- non-crystalline InGaZnO₄ formed by cooling at 3 kelvin per picosecond, O atom (neighbours Ga at 1.87 Å (which has 4 O), Ga at 1.91 Å (5 O), Zn at 2.15 Å (4 O), Zn at 2.24 Å (3 O); 3.17 Å from the defect) at an O vacancy (charge 0; the missing O was bonded to 1 Ga and 3 Zn; nearest metals Ga at 1.6 Å, Zn at 1.8 Å, Zn at 1.8 Å, Zn at 3.1 Å and Ga at 3.4 Å): r2SCAN with a full core hole (remark: such values missed their lab check; a learned potential made the glass) shift of the onset of the O K-edge absorption (relative to the same atom without the defect) 0.02 eV, shift of the centroid of the O K-edge absorption (relative to the same atom without the defect) -0.01 eV